Computed values

Task: estimate the ωB97M-V//r2SCAN+rVV10 with a CCSD(T) cluster correction result for the reaction O-H* + IMe → O* and (IMe·H)* (IMe = 1,3-dimethylimidazol-2-ylidene) on methylated amorphous SiO2 (a model of SiOCH), with 2.8 Si-CH3 and 1.4 OH per nm² (1.45 nm² cell) (remark: r2SCAN+rVV10 missed its lab check on barriers; one patch of a glass that a learned potential made; the slab may have a lower form).
Answer: saddle-point energy relative to the isolated reactants -1.15 eV

Task: estimate the r2SCAN+rVV10 result for the reaction Si-O + H2O → Si-OH + H-O of one molecule with one Si-O bond in amorphous silicon oxyfluoride (SiOF) whose F atomic fraction is 7% (represented by Si₃₆F₈O₆₈) (for one representative 1.62 Å Si–O bond, attacked Si coordinated by 4 O, leaving O by 2 Si, Si–O–Si angle 150°) (remark: barely checked against measurements; the glass is a bond-switching model; probably about 0.2 eV too low, to judge by coupled cluster on molecules).
Answer: barrier height ΔE‡ relative to the infinitely separated molecule and glass 1.28 eV and activation energy relative to the molecule's lowest-energy state next to the bond 1.78 eV

Q: What does HSE06-D3(BJ)//r2SCAN+rVV10 give for the reaction [C5H7O2]* + Mo(NMe2)4 → NMe2* + [C5H7O2]Mo(NMe2)3 (Mo(NMe2)4 = tetrakis(dimethylamido)molybdenum) at a full inhibitor layer of acetylacetone (enol) (bound by Hacac + NH2* → C5H7O2* + NH3; 3.4 per nm²), less one molecule per cell, on a-Si₃N₄ with 4.3 NH₂/nm² and 4.3 NH/nm² (simulation cell cross-section 1.16 nm²) (remark: not checked against measurements; from a constrained structure, not a true saddle; its edge-sharing tetrahedra may be unusually reactive; one patch of a glass that a learned potential made; the slab has a lower form)?
A: The saddle-point energy relative to the isolated reactants is 3.72 eV and the barrier height measured from the adsorbed state is 4.27 eV.

Task: estimate the rev-vdW-DF2//r2SCAN+rVV10 result for the reaction MoO2Cl2 → MoO2Cl* + Cl* at a full inhibitor layer of ethanol (bound by EtOH → C2H5O* + ½ H2; 5.7 per nm²) on pristine Ru(0001) (simulation cell cross-section 1.57 nm²) (remark: not checked against measurements; the inhibitors move aside, over an unknown barrier; the top may be a constrained point on the way into the layer).
Answer: saddle-point energy relative to the isolated reactants 0.16 eV

Task: estimate the HSE06-D3(BJ)//r2SCAN+rVV10 result for the reaction O-H* + HfI4 → O-HfI3* + HI on OH-terminated amorphous Al₂O₃ (7.2 OH nm⁻²) (simulation cell cross-section 1.11 nm²) (remark: r2SCAN+rVV10 missed its lab check on barriers; a higher saddle may lie on the way; a lower path may exist; one patch of a glass that a learned potential made; other bonds change too; the slab has a lower form).
Answer: saddle-point energy relative to the isolated reactants -1.80 eV

Q: What does rev-vdW-DF2 on r2SCAN+rVV10 geometries give for the reaction Si-C + H2O → Si-OH + H-C of one molecule with one Si-C bond in organosilicate glass (SiCOH) with 25% of its bridges as Si-CH₂-Si (Si₃₂C₁₆O₄₈H₃₂ model) (averaged over 3 representative bonds) (remark: barely checked against measurements; the glass is a bond-switching model; probably about 0.2 eV too low, to judge by coupled cluster on molecules)?
A: The barrier height ΔE‡ relative to the infinitely separated molecule and glass is 1.87 eV and the activation energy relative to the molecule's lowest-energy state next to the bond is 2.28 eV.

Task: estimate the r2SCAN+rVV10 result for the reaction Ru(dmbd)(CO)3 → Ru(dmbd)(CO)2* + CO* (Ru(dmbd)(CO)3 = tricarbonyl(2,3-dimethylbutadiene)ruthenium) at a full inhibitor layer of trimethoxy(propyl)silane (bound by Si(nPr)(OMe)3 → SiC5H13O2* + CH3O*; 1.7 per nm²) on clean TiN (100) facet (simulation cell cross-section 1.78 nm²) (remark: not checked against measurements; an unconfirmed saddle).
Answer: saddle-point energy relative to the isolated reactants 0.95 eV and ΔE‡ shift of the TS level by the inhibitor (inhibited − uninhibited, best site on each) 1.94 eV

Task: estimate the rev-vdW-DF2//r2SCAN+rVV10 result for the reaction SiH2(NEt2)2 → SiH(NEt2)2* + H* (SiH2(NEt2)2 = bis(diethylamino)silane) at a full inhibitor layer of (dimethylamino)trimethylsilane (bound by SiMe3(NMe2) → SiC5H14N* + ½ H2; 2.0 per nm²), less one molecule per cell, on bare W(110) (1.48 nm² cell) (remark: not checked against measurements).
Answer: saddle-point energy relative to the isolated reactants -3.17 eV, barrier height measured from the adsorbed state 0.02 eV, ΔE‡ shift of the TS level by the inhibitor (inhibited − uninhibited, best site on each) 0.24 eV and reaction energy before product desorption, relative to the separated reactants -3.39 eV

Task: estimate the r2SCAN on r2SCAN+rVV10 geometries result for the reaction Hf-N + NH3 → Hf-NH2 + H-N of one molecule with one Hf-N bond in amorphous Hf2Si2O5N2 (at one 2.33 Å bond picked as typical, with the attacked Hf bonded to 6 O and 1 N, and the leaving N to 1 Si and 3 Hf at angles of 90°, 101° and 114° to the bond) (remark: barely checked against measurements; a learned potential made the glass; other bonds change too; probably about 0.2 eV too low, to judge by coupled cluster on molecules; the search is unsure in glasses with a metal; includes a lasting rearrangement of the glass).
Answer: barrier height ΔE‡ relative to the infinitely separated molecule and glass 2.16 eV

Q: What does r2SCAN+rVV10 give for the reaction Ge2H6 → GeH2(GeH3)* + H* on Si₀.₅Ge₀.₅(100)-(2×1):Cl (1 Cl per dimer atom) (simulation cell cross-section 1.22 nm²) (remark: this method missed its lab check on barriers; one random arrangement of the alloy)?
A: The saddle-point energy relative to the isolated reactants is 1.42 eV.

Task: estimate the rev-vdW-DF2 on r2SCAN+rVV10 geometries result for the reaction Si-O + NH3 → Si-NH2 + H-O of one molecule with one Si-O bond in Si₂₇C₁₈O₄₅H₅₄ supercell representing low-k OSG (SiCOH) with 2 terminal methyls per 3 Si (for one representative 1.61 Å Si–O bond, attacked Si coordinated by 4 O, leaving O by 2 Si, Si–O–Si angle 139°) (remark: barely checked against measurements; the glass is a bond-switching model; probably about 0.2 eV too low, to judge by coupled cluster on molecules).
Answer: barrier height ΔE‡ relative to the infinitely separated molecule and glass 1.59 eV and activation energy relative to the molecule's lowest-energy state next to the bond 1.75 eV

Task: estimate the rev-vdW-DF2 on r2SCAN+rVV10 geometries result for the reaction La-O + H2O → La-OH + H-O of one molecule with one La-O bond in a-La₂Si₂O₇ (attack at the La of one LaO8 unit, on a typical 2.43 Å bond whose leaving O is linked to 1 Si and 2 La at 108° and 157° to it) (remark: barely checked against measurements; a learned potential made the glass; other bonds change too; probably about 0.2 eV too low, to judge by coupled cluster on molecules; the search is unsure in glasses with a metal).
Answer: barrier height ΔE‡ relative to the infinitely separated molecule and glass 0.37 eV and activation energy relative to the molecule's lowest-energy state next to the bond 0.17 eV